Computed values

Formula & Symmetry & Theory & Result \\
\hline
intermetallic RbAu2Tl2 & C2/m & r2SCAN & plasma frequency 3.70 eV; rms Fermi velocity 6.17 ×10⁵ m/s; resistivity times mean free path 25.4 ×10⁻¹⁶ Ω m²; lowest plasma frequency 2.86 eV; highest plasma frequency 4.28 eV; resistivity times mean free path along best axis 20.5 ×10⁻¹⁶ Ω m² \\
intermetallic MgNi4Cu & F-43m & r2SCAN & volume 12 Å³ per atom \\